Calculations on the short-circuited Mo(110)/Pca2_1-Hf0.5Zr0.5O2(001)/Mo(110) heterostructure (8 cation planes thick, ordered alloy, bcc Mo strained to fit the film, abrupt single-domain model, polarization counted from cubic fluorite, with 1/2 O added and 1/2 H added for each outermost cation at its top interface, polarized toward the top interface, at the interface that the polarization points toward) with r²SCAN+rVV10 (remark: not checked against measurements) yield a maximum height of the film's O atoms above its outermost cation plane of 1.30 Å.
Calculations on the short-circuited Ru(0001)/Pca2_1-Hf0.5Zr0.5O2(111)/Ru(0001) heterostructure (6 cation planes thick, ordered alloy, hcp Ru strained to fit the film, abrupt single-domain model, polarization counted from cubic fluorite, with 1/2 O removed and 1/2 F added for each outermost cation at its top interface, polarized away from the top interface, at the interface that the polarization points away from) with r²SCAN+rVV10 (remark: not checked against measurements) yield a maximum height of the film's O atoms above its outermost cation plane of 0.80 Å.
Calculations on the short-circuited W(110)/Pca2_1-Hf0.5Zr0.5O2(001)/W(110) heterostructure (8 cation planes thick, ordered alloy, bcc W strained to fit the film, abrupt single-domain model, polarization counted from cubic fluorite, with 1/2 O removed and 1/2 N added for each outermost cation at its top interface, polarized toward the top interface, at the interface that the polarization points toward) with r²SCAN+rVV10 (remark: not checked against measurements; the film reconstructed here) yield a maximum height of the film's O atoms above its outermost cation plane of 0.45 Å.
With r²SCAN+rVV10, we obtain for a shorted MIM capacitor with a wurtzite Al0.67Sc0.33N(0001) dielectric and Al(111) electrodes (8 cation planes thick, ordered alloy with zigzag chains of the rarer cation, fcc Al strained to fit the film, abrupt single-domain model, with 1/3 O added for each outermost cation at its top interface, polarized away from the top interface, at the interface that the polarization points away from) (remark: not checked against measurements; an electrode reconstructed) a maximum height of the film's O atoms above its outermost cation plane of 2.84 Å.